Calculated properties

optB88-vdW//r²SCAN+rVV10 run on amorphous HfO₂ with 6.7×10¹⁴ OH/cm², reaction [C6H6N]* + Hf(OtBu)4 → OtBu* + [C6H6N]Hf(OtBu)3 (Hf(OtBu)4 = tetrakis(tert-butoxo)hafnium) at a full inhibitor layer of aniline (bound by aniline + OH* → C6H6N* + H2O; 4.2 per nm²), less one molecule per cell,, supercell area of 1.19 nm² (remark: not checked against measurements; one patch of a glass that a learned potential made) finished: reaction energy (from the separated reactants to the adsorbed products) = 0.24 eV, reaction energy (from the separated reactants to the separated products) = 0.15 eV
rev-vdW-DF2//r²SCAN+rVV10 run on amorphous SiO₂ with 4.1×10¹⁴ OH/cm², reaction O-[C4H12NSi]* + MoCp2H2 → O-MoH(C5H5)2* + [C4H12NSi]H (MoCp2H2 = bis(cyclopentadienyl)dihydridomolybdenum) at a full inhibitor layer of bis(dimethylamino)dimethylsilane (bound by SiMe2(NMe2)2 + H* → SiC4H12N* + C2H7N; 2.1 per nm²), supercell area of 1.45 nm² (remark: not checked against measurements; one patch of a glass that a learned potential made; the slab has a lower form) finished: reaction energy (from the separated reactants to the adsorbed products) = 0.89 eV, reaction energy (from the separated reactants to the separated products) = 1.31 eV
r²SCAN+rVV10//rev-vdW-DF2 run on elementary step CH₂CHCCH₂* + O* → CH₂CHCCH* + OH* on Mo(110) (remark: not checked against measurements) finished: reaction energy (each species adsorbed separately) = 0.36 eV
r²SCAN+rVV10 run on otherwise clean Si(001)-(2×1) with one subsurface C atom directly below the reaction site, reaction SiH3* → SiH2* + H* (decomposition of an adsorbed fragment; the group's H moves to a surface Si atom that is three or more bonds from its site, and its Si atom bonds to a surface Si atom that is two bonds from its site) at the two atoms of one dimer (Si-SiH3 and Si-H), surface supercell of 2.36 nm² (remark: not checked against measurements; a state with two lone dangling bonds may have a lower, spin-polarized form) finished: reaction energy = -1.28 eV
r²SCAN+rVV10 run on clean Si(001)-2×1, reaction PH3(g) → PH2* + H* (dissociative adsorption) at neighbouring atoms of two dimers in one row (bare Ge and bare Ge), 2.36 nm² cell (remark: not checked against measurements; the path was followed in a higher electronic state) finished: reaction energy (from the separated reactants to the product) = -1.51 eV
rev-vdW-DF2//r²SCAN+rVV10 run on clean Si(001)-2×1 at an in-plane strain of −1.5%, reaction Te (adatom) + Si (top layer) → Te (top layer) + Si (adatom) (an adatom's exchange into the top layer), surface supercell of 2.29 nm² (remark: not checked against measurements) finished: reaction energy = 0.60 eV
rev-vdW-DF2 run on surface step SiIOC(CH₃)(CHC(CH₃)(O))* → SiOC(CH₃)(CHC(CH₃)(O))* + I* on the Co/Si-terminated CoSi(100) surface (remark: not checked against measurements; close to its periodic image, so may depend on the cell's size) finished: reaction energy (each species adsorbed separately) = 0.32 eV
r²SCAN+rVV10//rev-vdW-DF2 run on dissociation of adsorbed CH₃CHCH into adsorbed CH₃CCH and H on the Al/Co-terminated CoAl(110) surface (remark: not checked against measurements; the slab's lower magnetic state isn't used) finished: reaction energy (each species adsorbed separately) = -0.97 eV
optB88-vdW//rev-vdW-DF2 run on reaction SiH2I2* → SiH2I* + I* on Si-terminated PtSi(011) (axes b < a < c) precovered with 6.3 Cl per nm², A = 1.58 nm² (remark: not checked against measurements; the surface itself rearranges) finished: reaction energy (each species adsorbed separately) = 0.31 eV
rev-vdW-DF2//r²SCAN+rVV10 run on Cu (111), bare, reaction nPrCOOH → C4H7O2* + H* (by C-H scission; nPrCOOH = butanoic acid), supercell area of 0.88 nm² (remark: not checked against measurements) finished: reaction energy (from the separated reactants to the adsorbed products, with the surface annealed) = 0.16 eV
optB88-vdW//rev-vdW-DF2 run on CH₃CCH* → CH₂CCH* + H* on the Si-terminated CoSi₂(111) surface (remark: not checked against measurements) finished: reaction energy (each species adsorbed separately) = 0.66 eV
r²SCAN+rVV10//rev-vdW-DF2 run on H loss from cyclo[CCCH₂CH₂CCHCH₂CH]* to the surface, giving cyclo[CCCH₂CH₂CCCH₂CH]* + H*, on Rh(211) (remark: not checked against measurements; the slab's lower magnetic state isn't used) finished: reaction energy (each species adsorbed separately) = -0.75 eV
RPBE//rev-vdW-DF2 run on the reaction CH2OH* → HCHO* + H* on Co(0001) (remark: not checked against measurements) finished: reaction energy (each species adsorbed separately) = -0.37 eV
rev-vdW-DF2 on r²SCAN+rVV10 geometries run on amorphous Si4O5N2, reaction Si-N + NH3 → Si-NH2 + H-N of one molecule with one Si-N bond, mean over 3 typical bonds (remark: the same calculation in r2SCAN+rVV10 missed its lab check on reaction energies; a learned potential made the glass; at some sites the attacked bond doesn't fully break) finished: reaction energy (from the free gas and the empty glass, negative if favourable) = 1.81 eV
optB88-vdW//rev-vdW-DF2 run on the reaction tmm* → CH2C(CH)CH2* + H* on N-terminated ε-TaN(10-11), tmm: trimethylenemethane (remark: not checked against measurements) finished: reaction energy (each species adsorbed separately) = -0.26 eV
HSE06-D3(BJ)//r²SCAN+rVV10 run on hydroxylated α-Al2O3(0001), with 15.3 bridging OH per nm², reaction O-H* + O-Zr(NMe2)3* → (O)2Zr(NMe2)2* + HNMe2 (later ligand exchange; following O-H* + Zr(NMe2)4 → O-Zr(NMe2)3* + HNMe2; the grafted Zr is bonded to one O and two OH of the surface), 1.37 nm² cell (remark: not checked against measurements) finished: reaction energy (to the separated products) = 0.68 eV, reaction energy (to the separated products, at the best site found) = 0.16 eV, reaction energy (to the adsorbed products, before desorption) = -0.08 eV, desorption energy of the gaseous product = 0.77 eV
optB88-vdW//rev-vdW-DF2 run on elementary step CH₂CCCHCHC* + O* → CHCCCHCHC* + OH* on Ir(211) (remark: not checked against measurements) finished: reaction energy (each species adsorbed separately) = -0.08 eV
rev-vdW-DF2 run on the reaction CH3CNC* → CH2CNC* + H* on Ru(10-15) (remark: not checked against measurements) finished: reaction energy (each species adsorbed separately) = -0.08 eV
HSE06-D3(BJ)//r²SCAN+rVV10 run on H/Si(001)-(2×1) with ε∥ = +3.0%, reaction SiH2(g) + H* → SiH3* (insertion in a surface bond) at a surface Si atom, surface supercell of 2.51 nm² (remark: not checked against measurements; a structure isn't fully relaxed) finished: reaction energy (from the separated reactants to the product) = -3.03 eV
HSE06-D3(BJ)//r²SCAN+rVV10 run on m-ZrO₂(-111) hydroxylated with 4.5 bridging OH nm⁻², reaction O-H* + Zr(NMe2)4 → O-Zr(NMe2)3* + HNMe2 (Zr(NMe2)4 = tetrakis(dimethylamido)zirconium), supercell area of 1.33 nm² (remark: not checked against measurements) finished: reaction energy (from the separated reactants to the adsorbed products) = -3.59 eV, reaction energy (from the separated reactants to the separated products) = -3.59 eV, desorption energy of the gaseous product = 0.00 eV
optB88-vdW//rev-vdW-DF2 run on CH₂NH(ads) → CH₂(ads) + NH(ads) on Pt(111) (remark: not checked against measurements) finished: reaction energy (each species adsorbed separately) = 0.11 eV
RPBE//rev-vdW-DF2 run on the reaction CH3CHCH* → CH2CHCH* + H* on Si-terminated TaSi2(10-12) (remark: not checked against measurements) finished: reaction energy (each species adsorbed separately) = 0.23 eV
optB88-vdW//rev-vdW-DF2 run on AlH(CH₃)₂I* → AlH(CH₃)I* + CH₃* on Al/Sc-terminated Al₃Sc(111) (remark: this method puts whole depositions too far uphill) finished: reaction energy (each species adsorbed separately) = 0.01 eV
optB88-vdW//rev-vdW-DF2 run on reaction Ni(Me-amd)2* → Ni(CH3NC(CH2)NCH3)(Me-amd)* + H* on Si-terminated NiSi2(111), Me-amd: N,N'-dimethylacetamidinate (remark: this method puts whole depositions too far uphill) finished: reaction energy (each species adsorbed separately) = 0.14 eV